Calculated properties

At the rVV10 level, La2ScSbTe6 [Cm] shows a lowest optical phonon at the zone centre (negative if imaginary) of 34.91 cm⁻¹.
According to DFT-r2SCAN, GaAl3N2As2 [P3m1] (on the lattice of GaAl3N2P2) has a lowest optical phonon at the zone centre (negative if imaginary) of 50.31 cm⁻¹.
According to PET-OMAD-S (machine-learned potential), HfWGeSi3 [P4mm] has a lowest optical phonon at the zone centre (negative if imaginary) of 115.2 cm⁻¹.
At the DFT-PBEsol level, Pb$_{2}$AlNbO$_{6}$ [P4/mmm, tetragonal] shows a lowest optical phonon at the zone centre (negative if imaginary) of -87.73 cm⁻¹.
At the PET-OMAD-S (machine-learned potential) level, InGaBAlAs$_{4}$ [Pm, monoclinic] (on the lattice of InGaBAlP4) shows a lowest optical phonon at the zone centre (negative if imaginary) of -39.37 cm⁻¹.
At the DFT-r2SCAN level, Mg2SiSe4 [Fd-3m] (at 1.5 GPa) shows a lowest optical phonon at the zone centre (negative if imaginary) of 75.74 cm⁻¹.
According to DFT-HSE06, CdAg$_{5}$ [F-43m, cubic] has a lowest optical phonon at the zone centre (negative if imaginary) of -38.23 cm⁻¹.
At the BEEF-vdW level, AgAl$_{3}$ [Pmmm, orthorhombic] shows a lowest optical phonon at the zone centre (negative if imaginary) of 89.26 cm⁻¹.
At the HSE12s level, TaIr$_{2}$Ni [P4/mmm, tetragonal] shows a lowest optical phonon at the zone centre (negative if imaginary) of 123.5 cm⁻¹.
According to DFT-PBEsol, TiNbGeC [P-3m1] has a lowest optical phonon at the zone centre (negative if imaginary) of 100.4 cm⁻¹, a resistivity from phonons at 300 K (in the basal plane) of 14.10 μΩ cm, a resistivity from phonons at 300 K (along c) of 38.64 μΩ cm, an electron-phonon coupling constant λ of 0.333 and an electrons' mean free path at 300 K of 7.721 nm.
At the DFT-PBEsol level, HgCd3SeTe3 [R3m] shows a lowest optical phonon at the zone centre (negative if imaginary) of 20.15 cm⁻¹.
According to DFT-HSE06, Zr$_{2}$FeHg [P4/mmm, tetragonal] (remark: doubtful: it relaxed to a cell whose proportions differ from the given one's by over 8%) has a lowest optical phonon at the zone centre (negative if imaginary) of -226.6 cm⁻¹.
According to DFT-PBEsol, Hg$_{4}$ZnS$_{2}$Te$_{3}$ [R3m, rhombohedral] has a lowest optical phonon at the zone centre (negative if imaginary) of 15.84 cm⁻¹.
According to SevenNet-0 (machine-learned potential), CsRbO$_{2}$Cl [Cm, monoclinic] has a lowest optical phonon at the zone centre (negative if imaginary) of 49.00 cm⁻¹.
At the DFT-PBEsol level, MAX-phase Ta$_{2}$GaC (+2.4% biaxial strain in the (0001) plane) shows a lowest optical phonon at the zone centre (negative if imaginary) of 64.06 cm⁻¹.
According to DFT-PBEsol, CsPbCO$_{3}$F [P-6m2, hexagonal] (+1% biaxial strain in the (0001) plane) has a lowest optical phonon at the zone centre (negative if imaginary) of 39.57 cm⁻¹.